DFT results

At the DFT (LDA) level, a 2D slab of monoclinic Hf2ZrSn2S10 (hafnium zirconium tin sulfide) (Cm, monoclinic) (1 layer) shows an E_vac − E_VBM of 6.7 eV.
At the DFT-r2SCAN level, the (11-20) face of rhombohedral CaHSbZn (R3m, rhombohedral) (8.6 Å film) shows an E_vac − E_VBM of 4.4 eV.
According to DFT-HSE06, the (11-20) face of rhombohedral ordered InP0.75Sb0.25 (R3m, rhombohedral) (8.5 Å film) has an E_vac − E_VBM of 5.4 eV.
According to DFT-r2SCAN, the (101) face of tetragonal FeIn2S4 (iron indium sulfide) (I-42m, tetragonal) (9.9 Å film) has an E_vac − E_VBM of 5.1 eV.
At the DFT (LDA) level, the (010) face of monoclinic Al2In3NP4 (Cm, monoclinic) (5.9 Å film) shows an E_vac − E_VBM of 5.5 eV.
At the DFT-HSE06 level, the (110) surface of K3CrH6 (Fm-3m) (8.9 Å film) shows an E_vac − E_VBM of 5.2 eV.
At the DFT (LDA) level, the (010) face of monoclinic BaCuSbSe3 (P21/m, monoclinic) (8.2 Å film) shows an E_vac − E_VBM of 4.4 eV.
At the HISS level, the (001) face of monoclinic NaVF4 (sodium vanadium fluoride) (P21/c, monoclinic) (3.7 Å film) shows an E_vac − E_VBM of 7.4 eV.